Simulation summary

Crystal; Symmetry; Case; Functional; Result
LiCa2Ga; Fm-3m; element: Li; r2SCAN; "mean voltage of taking out all its Li 0.39 V; energy above rivals once emptied of Li 122 meV per atom"
LiO6Si2V pyroxene; -; -; r²SCAN+U; mean voltage of taking out all its Li 3.42 V
LiMn(CO3)2; P-1; -; r²SCAN+U; mean voltage of taking out all its Li 4.52 V
InLiMo3O8; P3m1, No. 156; -; r²SCAN+U; mean voltage of taking out all its Li 3.31 V